Calculated properties

BEEF-vdW run on YB₄ (yttrium tetraboride) (P4/mbm, No. 127), N_B center (site 1 of 3), 1 in 32 finished: density of states within about 0.4 eV of the Fermi level = 0.133 states/eV per atom
rev-vdW-DF2 run on Ni₈Pt₂FeMn (C2/m, No. 12) finished: density of states within about 0.4 eV of the Fermi level = 1.179 states/eV per atom, spin polarisation near the Fermi level = -39.70 %, largest spin moment on one atom = 3.323 μB
r2SCAN meta-GGA run on NiCo₄Si₁₀ (I4/mmm, No. 139), Mn_Co center (site 1 of 2), 12.5% Mn finished: density of states within about 0.4 eV of the Fermi level = 0.283 states/eV per atom, spin polarisation near the Fermi level = -6.89 %
DFT-LDA run on V₁₀Si₆C (P3̄1m, No. 162) finished: density of states within about 0.4 eV of the Fermi level = 0.716 states/eV per atom
DFT (PBEsol) run on PdPtCo₂Si₂ (P4mm, No. 99), neutral V_Si center (next to 4 Co, 1 Pd and 4 Pt), 24-atom cell finished: density of states within about 0.4 eV of the Fermi level = 0.876 states/eV per atom, spin polarisation near the Fermi level = -30.10 %, net spin moment of the cell = 5.138 μB, largest spin moment on one atom = 1.201 μB
optB88-vdW run on TaCo2P2 (P-3m1), Cl substituting for P, 1 in 12 finished: density of states within about 0.4 eV of the Fermi level = 0.620 states/eV per atom
HSE06 hybrid DFT run on Sc₇Te (Cmcm, No. 63), Cl_Te center, 1 in 4 finished: density of states within about 0.4 eV of the Fermi level = 0.827 states/eV per atom
HSE06+D3(BJ) run on VW₃S₆Se₂ (Imm2, No. 44), P_S center (next to 3 W), 1 in 12 finished: density of states within about 0.4 eV of the Fermi level = 0.285 states/eV per atom
HSE06 hybrid DFT run on Ca3LaPt8 (P3m1), neutral Pt vacancy (site 1 of 4), 36-atom cell finished: density of states within about 0.4 eV of the Fermi level = 0.403 states/eV per atom
DFT (PBEsol) run on pyrite iridium oxide, Cd_Ir center, 6.25% Cd finished: density of states within about 0.4 eV of the Fermi level = 0.596 states/eV per atom
DFT (PBEsol) run on NbTiSi₂As₂ (P4mm, No. 99), Mn_Ti center, 1 in 4 finished: density of states within about 0.4 eV of the Fermi level = 0.328 states/eV per atom, spin polarisation near the Fermi level = 6.93 %, net spin moment of the cell = 1.169 μB, largest spin moment on one atom = 1.401 μB
DFT (PBEsol) run on ZnIrBa₂N (P4/mmm, No. 123) finished: density of states within about 0.4 eV of the Fermi level = 0.507 states/eV per atom, shear modulus (Hill average) = 30.93 GPa, Young's modulus (Hill average) = 80.33 GPa, elastic constant C11 = 101.2 GPa, elastic constant C12 = 18.28 GPa, elastic constant C13 = 31.36 GPa
HSEsol run on ZnCu₃Ca₂Ge₄ (P4̄m2, No. 115), neutral Bᵢ center, 30-atom cell finished: density of states within about 0.4 eV of the Fermi level = 0.269 states/eV per atom
DFT-LDA run on Sc₆P₂As₃Sb (P1̄, No. 2), Te_As center (site 1 of 2), 1 in 9 finished: density of states within about 0.4 eV of the Fermi level = 0.180 states/eV per atom
DFT (PBEsol) run on InPt₂Ba (P6₃/mmc, No. 194) (remark: doubtful) finished: density of states within about 0.4 eV of the Fermi level = 0.401 states/eV per atom
DFT-LDA run on Mo₅Ge₃C (P6₃/mcm, No. 193), N_C center, 1 in 4 finished: density of states within about 0.4 eV of the Fermi level = 0.724 states/eV per atom
HSE06 hybrid DFT run on CuSO₄ (copper sulfate) (P4̄2c, No. 112), neutral V_Cu center, 24-atom cell finished: density of states within about 0.4 eV of the Fermi level = 0.000 states/eV per atom, net spin moment of the cell = 5 μB, largest spin moment on one atom = 0.990 μB
r2SCAN+D3(BJ)-ATM run on AgTi₂ (I4/mmm, No. 139) finished: density of states within about 0.4 eV of the Fermi level = 0.724 states/eV per atom
HISS run on La2Ni3P4 (P-4m2) finished: density of states within about 0.4 eV of the Fermi level = 0.256 states/eV per atom
r2SCAN meta-GGA run on GaCu₄Y (Cmmm, No. 65), In_Ga center, 1 in 6 finished: density of states within about 0.4 eV of the Fermi level = 0.461 states/eV per atom
rev-vdW-DF2 run on orthorhombic copper germanate (Pmma, No. 51) finished: density of states within about 0.4 eV of the Fermi level = 0.217 states/eV per atom, spin polarisation near the Fermi level = -39.20 %, largest spin moment on one atom = 0.582 μB
HISS run on AlTlRh₄Sc₂ (P4/mmm, No. 123) finished: density of states within about 0.4 eV of the Fermi level = 0.169 states/eV per atom
HSE06 hybrid DFT run on Cu₄AgDy (I4̄m2, No. 119) finished: density of states within about 0.4 eV of the Fermi level = 0.378 states/eV per atom, spin polarisation near the Fermi level = -11.46 %, largest spin moment on one atom = 5.077 μB
r2SCAN meta-GGA run on Nb₂PdTe₆ (C2/m, No. 12) finished: density of states within about 0.4 eV of the Fermi level = 0.310 states/eV per atom
DFT (PBEsol) run on AgLaCaSi₃ (Fmmm, No. 69), Ga_Si center (site 1 of 2), 1 in 12 finished: density of states within about 0.4 eV of the Fermi level = 0.358 states/eV per atom
r2SCAN meta-GGA run on Cu3Pt2Ag4 (Fmm2) finished: density of states within about 0.4 eV of the Fermi level = 0.338 states/eV per atom, energy of mixing from Pt5Ag4 and Cu5Ag4 in the I4/mmm structure = -48.65 meV/atom
r2SCAN meta-GGA run on GaPtSc (Pnma, No. 62) finished: density of states within about 0.4 eV of the Fermi level = 0.447 states/eV per atom
HSE06 hybrid DFT run on AuRh₄La₂As₃ (P4̄m2, No. 115) finished: density of states within about 0.4 eV of the Fermi level = 0.384 states/eV per atom
optB88-vdW run on TaVC₂ (P3, No. 143), Mo_Ta center (site 3 of 3), 1 in 9 finished: density of states within about 0.4 eV of the Fermi level = 0.504 states/eV per atom
MGGAC run on RuW₂HfO₈ (Cmm2, No. 35), Cl_O center (site 1 of 4), 1 in 16 finished: density of states within about 0.4 eV of the Fermi level = 0.381 states/eV per atom
MS-B86bl run on Ba₄Ge₂O (P2₁/m, No. 11), Pb_Ge center (site 1 of 2), 1 in 8 finished: density of states within about 0.4 eV of the Fermi level = 0.309 states/eV per atom
HSE03 run on Nb₁₁Hf (C2/m, No. 12), neutral Hf_Nb center (site 2 of 5), 36-atom cell finished: density of states within about 0.4 eV of the Fermi level = 1.219 states/eV per atom